Within HSE03, the Ag_{Mn} defect in φ-Mn₃Al₁₀ (1 in 6) is found to have a DOS near E_F (about ±0.4 eV) of 0.374 states/eV per atom, a spin polarization near E_F of -5.66 %, a total magnetic moment per cell of 15.72 μB and a maximum atom-resolved spin moment of 3.570 μB.
The Zr_{Y} defect (site 1 of 3) in Y₅Ag (No. 123) (1 in 20) was studied in r²SCAN, where its DOS near E_F (about ±0.4 eV) equals 1.375 states/eV per atom.
MnFe2Pt4Ni4 (Immm) was studied in GGA-PBEsol, where its DOS near E_F (about ±0.4 eV) equals 1.138 states/eV per atom, its spin polarization near E_F equals -20.99 %, its maximum atom-resolved spin moment equals 3.148 μB and its alloy formation enthalpy from the Immm parent compounds Fe₃Pt₄Ni₄ and Mn₃Pt₄Ni₄ equals -0.956 meV per atom.
Within r²SCAN, N substituting for O in CuSO4 (P-42c) (1 in 16) (remark: doubtful: the cells may differ in a second way, such as a distortion that only some of them made, so their differences needn't come from the stated change) is found to have a DOS near E_F (about ±0.4 eV) of 0.051 states/eV per atom and a spin polarization near E_F of -45.72 %.